non-crystalline In–Ga–Zn oxide with [In]:[Ga]:[Zn] = 4:1:1, In atom (bonded to 5 O; 3.70 Å from the defect) at interstitial H (charge -1; as a hydroxyl; nearest metals Ga at 2.5 Å, In at 2.6 Å, In at 2.7 Å, Ga at 2.8 Å and In at 3.1 Å) / DFT-r2SCAN (remark: such values missed their lab check, which had only other elements; a learned potential made the glass; metals trap two of the electrons, and in HSE06 such forms are almost never as stable as charge +1; includes a lasting rearrangement of the glass) / ¹¹⁵In C_Q: 363 MHz / η (EFG): 0.82
non-crystalline In–Ga–Zn oxide with [In]:[Ga]:[Zn] = 3:1:1, In atom (bonded to 5 O at 2.07 to 2.20 Å), non-defective cell, melt-quench realization 2 / DFT-r2SCAN (remark: such values missed their lab check, which had only other elements; a learned potential made the glass) / ¹¹⁵In C_Q: 254 MHz / η (EFG): 0.51
amorphous In-Zn-O with In:Zn = 1:1, In atom (bonded to 6 O; 2.69 Å from the defect) at interstitial H (charge +1; as a hydroxyl; nearest metals In at 2.5 Å, In at 2.7 Å, In at 2.7 Å, Zn at 2.8 Å and Zn at 2.9 Å) / LAK on r2SCAN geometries (remark: such values missed their lab check, which had only other elements; a learned potential made the glass; includes a lasting rearrangement of the glass; the sign means little, as η is near 1) / ¹¹⁵In C_Q: 152 MHz
amorphous In-Ga-Zn oxide (In:Ga:Zn = 2:3:1), In atom (bonded to 5 O; to 6 O without the defect; 2.83 Å from the defect) at an O vacancy holding one H (charge -1; as H on metal; the missing O was bonded to 2 In, 1 Ga and 1 Zn; nearest metals In at 1.5 Å, In at 1.8 Å, In at 2.6 Å, In at 2.8 Å and Ga at 3.4 Å) / HSE06 on r2SCAN geometries (remark: such values missed their lab check, which had only other elements; a learned potential made the glass; metals trap two of the electrons, and in HSE06 such forms are almost never as stable as charge +1) / ¹¹⁵In C_Q: -233 MHz
amorphous form of InGaZnO<sub>4</sub>, In atom (bonded to 6 O; 2.59 Å from the defect) at interstitial H (charge +1; as a hydroxyl; nearest metals Ga at 2.3 Å, In at 2.6 Å, Ga at 2.6 Å, Zn at 2.7 Å and Ga at 2.9 Å) / DFT-r2SCAN (remark: such values missed their lab check, which had only other elements; a learned potential made the glass) / ¹¹⁵In C_Q: 173 MHz / η (EFG): 0.45
amorphous In-Zn-O with In:Zn = 5:1, In atom (bonded to 6 O; to 5 O without the defect; 2.99 Å from the defect) at interstitial H (charge -1; as a hydroxyl; nearest metals In at 2.4 Å, In at 2.6 Å, In at 2.6 Å, In at 2.9 Å and In at 3.0 Å) / HSE06 on r2SCAN geometries (remark: such values missed their lab check, which had only other elements; a learned potential made the glass; it may ionize in a larger cell; metals trap two of the electrons, and in HSE06 such forms are almost never as stable as charge +1; includes a lasting rearrangement of the glass; the sign means little, as η is near 1) / ¹¹⁵In C_Q: -69 MHz
amorphous In-Ga-Zn oxide (In:Ga:Zn = 10:1:1), In atom (with a share of the trapped electrons; neighbours O at 2.19, 2.23, 2.27, 2.34 and 2.53 Å; nearest metal In at 2.77 Å; 3.47 Å from the defect) at interstitial H (charge -1; as a hydroxyl; nearest metals In at 2.5 Å, In at 2.6 Å, In at 2.8 Å, In at 2.8 Å and Zn at 3.4 Å) / DFT-r2SCAN (remark: such values missed their lab check, which had only other elements; a learned potential made the glass; it may ionize in a larger cell; metals trap two of the electrons, and in HSE06 such forms are almost never as stable as charge +1) / ¹¹⁵In C_Q: -170 MHz / η (EFG): 0.71
amorphous In-Ga oxide (In:Ga = 1:2), In atom (bonded to 6 O; to 5 O without the defect; 3.14 Å from the defect) at interstitial H (charge +1; as a hydroxyl; nearest metals Ga at 2.5 Å, In at 2.6 Å, In at 2.6 Å, In at 2.9 Å and In at 2.9 Å) / HSE06 on r2SCAN geometries (remark: such values missed their lab check, which had only other elements; a learned potential made the glass; includes a lasting rearrangement of the glass) / ¹¹⁵In C_Q: 117 MHz
amorphous In-Ga oxide (In:Ga = 1:1), In atom (bonded to 5 O at 2.03 to 2.41 Å), defect-free, quenched sample 3 / DFT-r2SCAN (remark: such values missed their lab check, which had only other elements; a learned potential made the glass) / ¹¹⁵In C_Q: -311 MHz / η (EFG): 0.57
non-crystalline In–Ga–Zn oxide with [In]:[Ga]:[Zn] = 4:2:3, In atom (bonded to 6 O at 2.11 to 2.41 Å), non-defective cell, melt-quench realization 6 / DFT-r2SCAN (remark: such values missed their lab check, which had only other elements; a learned potential made the glass) / ¹¹⁵In C_Q: 216 MHz / η (EFG): 0.48
amorphous form of In<sub>2</sub>O<sub>3</sub>, In atom (with a share of the trapped electrons; neighbours O at 2.08, 2.09, 2.27 and 2.31 Å; nearest metal In at 2.83 Å; 2.79 Å from the defect) at interstitial H (charge -1; as a hydroxyl; nearest metals In at 2.6 Å, In at 2.7 Å, In at 2.8 Å, In at 2.8 Å and In at 3.1 Å) / DFT-r2SCAN (remark: such values missed their lab check, which had only other elements; a learned potential made the glass; it may ionize in a larger cell; metals trap two of the electrons, and in HSE06 such forms are almost never as stable as charge +1; includes a lasting rearrangement of the glass) / ¹¹⁵In C_Q: 311 MHz / η (EFG): 0.79
non-crystalline In–Ga–Zn oxide with [In]:[Ga]:[Zn] = 3:1:2, In atom (bonded to 5 O; 2.33 Å from the defect) at an O vacancy (charge +2; the missing O was bonded to 3 In and 1 Zn; nearest metals Zn at 1.9 Å, In at 2.3 Å, In at 2.4 Å, In at 2.6 Å and In at 3.4 Å) / LAK on r2SCAN geometries (remark: such values missed their lab check, which had only other elements; a learned potential made the glass; includes a lasting rearrangement of the glass) / ¹¹⁵In C_Q: -121 MHz